gas-phase dissociative ionization e⁻ + AsH2(vinyl) → AsH2⁺ + C2H3 + 2 e⁻
functional: CCSD(T)//ωB97X-D3(BJ)
remark: not checked against measurements
thermochemical threshold energy at 0 K: 12.35 eV

gaseous GeCl3(dmp)⁺, doublet, cation of: trichloro(3-dimethylaminopropyl)germane
functional: ωB97X-D3(BJ)
zero-point energy: 4.712 eV

pair of neutral Si and Ti atoms in vacuum, energies in the center-of-mass system, collision at zero impact parameter, lowest state found
functional: scalar-relativistic MP2
remark: not checked against measurements
distance of closest approach (at 1 eV): 1.698 Å
distance of closest approach (at 3 eV): 1.603 Å
distance of closest approach (at 10 eV): 1.420 Å
distance of closest approach (at 30 eV): 1.179 Å
distance of closest approach (at 300 eV): 0.671 Å
distance of closest approach (at 1000 eV): 0.4371 Å

gas-phase ion-pair dissociation e⁻ + AlCl₂(NH₂) → AlCl(NH₂)⁺ + Cl⁻ + e⁻
functional: CCSD(T)//ωB97X-D3(BJ)
remark: not checked against measurements
thermochemical threshold energy at 0 K: 8.87 eV

tetragonal (P42/nmc) Hf0.5Zr0.5O2 with Al on 6.25% of the cation sites and compensating vacancies on 1.56% of the O sites, clamped to the polar phase's (111) plane at +2% biaxial strain, in its own lowest orientation, one quasi-random Hf15Zr15Al2O63 cell
functional: DFT-r2SCAN
remark: not checked against measurements; the tetragonal cell is distorted, and is tetragonal only on average
shortest edge of the pseudocubic cell: 5.084 Å
middle edge of the pseudocubic cell: 5.093 Å
longest edge of the pseudocubic cell: 5.236 Å

bixbyite In₂O₃ [Ia3̄], O interstitial (Oᵢ), q = 0
functional: DFT-r2SCAN
Bader charge of O (one atom 0.0 Å from the defect's centre): -0.69 e
Bader charge of O (one atom 1.5 Å from the defect's centre): -0.74 e
Bader charge of In (one atom 2.1 Å from the defect's centre): 1.94 e
Bader charge of In (one atom 2.2 Å from the defect's centre): 1.98 e
Bader charge of O (one atom 2.7 Å from the defect's centre): -1.28 e
Bader charge of O (mean over 3 atoms 2.8 Å from the defect's centre): -1.28 e

gas-phase dissociative ionization e⁻ + SnMe2Br → SnMe2 + Br⁺ + 2 e⁻
functional: CCSD(T)//ωB97X-D3(BJ)
remark: not checked against measurements
thermochemical threshold energy at 0 K: 14.06 eV

4H-SiC [P63mc], interstitial C next to interstitial O, 4H polytype, charge +2, on the C site with 4 Si at 1.88 to 1.90 Å
functional: DFT-r2SCAN
remark: such values missed their lab check
initial-state C 1s binding-energy shift from the perfect crystal (one atom 3.3 Å from the defect's centre): 0.64 eV
initial-state C 1s binding-energy shift from the perfect crystal (mean over 2 atoms 3.8 Å from the defect's centre): 0.78 eV